Computed values

We ran HSE on Au substituting for Al (Au(Al)) in wurtzite AlN (charge +1, spin 3/2, about C3v symmetry, nucleus: N with 4 Al at 1.89 to 1.93 Å, 3.07 Å from the atom with the most spin) and found that its a_iso(¹⁴N) is 1.25 MHz, its axial part b of the ¹⁴N hyperfine interaction (A∥ = a_iso + 2b) is 0.47 MHz, its e²Qq/h (¹⁴N) is 0.19 MHz, its EFG asymmetry (Vxx − Vyy)/Vzz is 0.00, its net unpaired spin inside the atomic Voronoi polyhedron is 0.034 electrons and its integrated s spin density inside the atomic PAW sphere is 0.002 electrons.